First-principles data

Compound & Space group & Case & Method & Remark & Result \\
\hline
cubic BaMoO$_{3}$ & - & Sc replacing Ba ($\mathrm{Sc_{Ba}}$), doped with 14.3% scandium & r2SCAN+SOC & doubtful: the cell's symmetry or starting geometry may have kept it from a lower structure & DOS within ~0.4 eV of E$_{F}$ 0.494 states/eV per atom \\
monoclinic Pt$_{3}$Ge$_{4}$ & C2/m, No. 12 & - & SG4 & - & DOS within ~0.4 eV of E$_{F}$ 0.324 states/eV per atom \\
Cu2ZnAlTe4 & Fmm2 & - & MN12-SX & - & DOS within ~0.4 eV of E$_{F}$ 0.329 states/eV per atom \\
hexagonal Au$_{5}$Ag & P$\bar{6}$m2, No. 187 & Pt replacing Ag ($\mathrm{Pt_{Ag}}$), site fraction 1/4 & rev-vdW-DF2 & doubtful & DOS within ~0.4 eV of E$_{F}$ 0.347 states/eV per atom \\
TiRu4Ge3 & Pmmm & - & PBEsol & - & DOS within ~0.4 eV of E$_{F}$ 0.224 states/eV per atom; modulus of rigidity (Hill average) 93.58 GPa; Hill Young's modulus E$_{H}$ 248.6 GPa; Poisson's ratio (Voigt–Reuss–Hill average) 0.329; longitudinal wave velocity of the polycrystalline aggregate 5.984 km/s; polycrystalline transverse sound velocity 3.025 km/s \\
orthorhombic YB$_{2}$C & Pbam, No. 55 & S replacing B ($\mathrm{S_{B}}$) (next to 1 B and 2 C), site fraction 1/16 & PBEsol & - & DOS within ~0.4 eV of E$_{F}$ 0.229 states/eV per atom \\
Hf8CN7 & P2/m & - & OFR2 & - & DOS within ~0.4 eV of E$_{F}$ 0.227 states/eV per atom \\
monoclinic Ta$_{3}$Nb$_{5}$P$_{8}$ & Cm, No. 8 & - & r²SCAN & - & DOS within ~0.4 eV of E$_{F}$ 0.193 states/eV per atom \\
fluorite-type CoSi2 & Fm-3m & Pd substituting for Si, 1 in 32 & PBEsol & - & DOS within ~0.4 eV of E$_{F}$ 0.400 states/eV per atom \\
Hf4NbVGe4 & P4/m & - & PBEsol & - & DOS within ~0.4 eV of E$_{F}$ 0.554 states/eV per atom; modulus of rigidity (Hill average) 101.2 GPa; Hill Young's modulus E$_{H}$ 250.4 GPa; highest zone-center phonon frequency of the computed cell 278.9 cm^-1; alloy formation enthalpy from the P4/mbm parent compounds Hf$_{2}$NbGe$_{2}$ and Hf$_{2}$VGe$_{2}$ 4.255 meV per atom; Poisson's ratio (Voigt–Reuss–Hill average) 0.237 \\
AuAgIn & P3m1 & Pb substituting for In (site 4 of 4), 1 in 16 & LDA & - & DOS within ~0.4 eV of E$_{F}$ 0.294 states/eV per atom \\
cubic ScHfIrCu & F$\bar{4}$3m, No. 216 & - & LDA & - & DOS within ~0.4 eV of E$_{F}$ 0.679 states/eV per atom \\
tetragonal IrCoPt & I4mm, No. 107 & Ni replacing Ir ($\mathrm{Ni_{Ir}}$), site fraction 1/18 & r2SCAN+rVV10 & - & DOS within ~0.4 eV of E$_{F}$ 1.000 states/eV per atom; spin polarization P close to the Fermi level -1.95 %; largest local magnetic moment (spin contribution) 2.123 μ_B \\
hexagonal WNi$_{7}$ & P$\bar{6}$m2, No. 187 & - & HISS & doubtful: the average over energy may be far from the value at the Fermi level itself, and can even change the other way & DOS within ~0.4 eV of E$_{F}$ 0.483 states/eV per atom \\
5H-CaAlSi & - & Zr replacing Ca ($\mathrm{Zr_{Ca}}$) (site 3 of 3), site fraction 1/15 & HSE06 & - & DOS within ~0.4 eV of E$_{F}$ 0.263 states/eV per atom \\
In2AlAs3 & P-3m1 & neutral Al-on-As antisite (next to 6 In), 24-atom cell & HSE06 & - & DOS within ~0.4 eV of E$_{F}$ 0.339 states/eV per atom \\